First-principles data

[r²SCAN] Ga2SSe2 (space group I41md), at 2 GPa: computed bandgap = 2.35 eV
[BLYP] Nb₂O₅ (space group Pnma): computed bandgap = 2.93 eV; vs observed: Nb2O5 (orthorhombic, Pbam): band gap 3.5 eV
[HSEsol] Ge₄NiPd₂ (space group R3̄m), lattice fixed to that of Pd₂NiSn₄: computed bandgap = 0.00 eV
[DFT-LDA] Ga₃PdY₄ (space group Imm2): computed bandgap = 0.00 eV
[HSE06@PBE] Mg₂O₃Zn (space group I4/mmm), biaxially strained by +1% in the (100) plane, cell otherwise fixed: computed bandgap = 4.16 eV
[HISS] Al₂As₃Na₂ (space group P2₁/c): computed bandgap = 2.14 eV
[r²SCAN+D3(BJ)] Cd₂Pb (space group Fm3̄m): computed bandgap = 0.00 eV
[HISS] Al₆Co₃PtRu₂ (space group P4/mmm): computed bandgap = 0.00 eV
[GGA-PBEsol] BiCo₂GaNb₂ (space group I4̄2d): computed bandgap = 0.92 eV
[DD-r²SCANH] C₂O₆SrZn (space group R3̄): computed bandgap = 8.36 eV
[HSE06+D3] C₁₆H₄₈Ge₄Al₂P₂ (space group P1̄): computed bandgap = 5.02 eV
[HSE] PbTh (space group I4₁/amd): computed bandgap = 0.00 eV
[HSE] BaCuPSe₄ (space group I4̄), lattice fixed to that of BaCuPS₄: computed bandgap = 2.20 eV
[HSE06+D3] CSe₂ (space group P4₂/mnm), external pressure of 4 GPa: computed bandgap = 1.99 eV
[HISS] C₆H₁₀Cl₄N₄Ni (space group P1̄): computed bandgap = 4.68 eV
[HSE] Ba4Bi2S (space group I4/mmm): computed bandgap = 0.97 eV